DFT results

Within DFT-PBEsol, an isolated Rh adatom on Rh(111) with 0.25 ML of Bi substituted into the surface layer (remark: the added element's arrangement is assumed) is found to have a closest Rh separation at the diffusion saddle point (lowest-barrier hop) of 2.34 Å, a Δz from the clean surface's topmost atom, at the saddle point of the hop with the lowest activation energy of 1.32 Å, a q_Bader at the saddle point of the easiest hop of -0.15 e and a size of the adatom's Hirshfeld spin moment at the activated state of the easiest hop of 0.00 μ_B. Within DFT-PBEsol, an isolated rhodium adatom on a two-layer pseudomorphic rhodium film on the (0001) surface of ruthenium (remark: functionals disagree on its spin; the added element's arrangement is assumed) is found to have a shortest distance to an Rh atom at the most stable adsorption site of 2.41 Å, a height above the topmost atom of the clean surface at the most stable adsorption site of 1.75 Å, a q_Bader at the most stable adsorption site of 0.03 e, a magnitude of the adatom's Hirshfeld magnetic moment (spin only) at the lowest-energy site of 0.00 μ_B and a ΔE_hcp-fcc of -0.166 eV.